Computed values

Crystal	Case	Functional	Remark	Result
Ga DB backed by three N atoms near the interface of SiO2 with the polar faces of GaN	0.6 Å from the SiO2/Ga-face GaN(0001) interface (interface 1), on the GaN side	hybrid DFT (HSE06)	one site in one model; this method failed its lab check on Si and SiC	position of the vertical 0 → +1 level above the top of the valence band of GaN 1.73 eV; reorganization energy in the final charge state, q = 0 → +1 1.19 eV; ΔQ (+1/0) 4.0 amu^½ Å
dangling bond on an N atom bonded to three Ga, near Si3N4/polar-GaN interfaces	1.1 Å from the Si3N4/N-face GaN(000-1) interface (interface 2), on the GaN side	hybrid DFT (HSE06)	one site in one model; this method failed its lab check on Si and SiC	position of the vertical 0 → -1 level above the top of the valence band of GaN 2.10 eV; reorganization energy in the final charge state, q = 0 → -1 0.73 eV; position of the vertical -1 → 0 level above the top of the valence band of GaN 0.69 eV; reorganization energy in the final charge state, q = -1 → 0 0.67 eV; ΔQ (0/-1) 1.9 amu^½ Å
near-interfacial oxygen vacancy in the Al2O3/GaN(0001) system	4.8 Å into amorphous Al2O3 from interface 1 (Ga face, (0001), of GaN), site bonded to 3 Al	hybrid DFT (HSE06)	one site in one model; a metastable level; not converged with the cell's size; this method missed its lab check; includes rebonding	position of the vertical +1 → 0 level above the top of the valence band of GaN 3.29 eV; reorganization energy in the final charge state, q = +1 → 0 1.71 eV; position of the vertical 0 → +1 level above the top of the valence band of GaN 0.01 eV; reorganization energy in the final charge state, q = 0 → +1 1.56 eV; ΔQ (+1/0) 4.5 amu^½ Å
near-interface V_N in a pseudomorphic Al0.25Ga0.75N/GaN(0001) heterostructure	0.9 Å deep in GaN from interface 2, the N-polar (000-1) face of GaN in contact with Al0.25Ga0.75N, coordinated by 1 Al and 3 Ga	hybrid DFT (HSE06)	one site in one model; one charge is only metastable; this method missed its lab check	position of the vertical 0 → -1 level above the top of the valence band of GaN 3.85 eV; reorganization energy in the final charge state, q = 0 → -1 0.51 eV; position of the vertical -1 → 0 level above the top of the valence band of GaN 2.58 eV; reorganization energy in the final charge state, q = -1 → 0 0.76 eV; ΔQ (0/-1) 2.9 amu^½ Å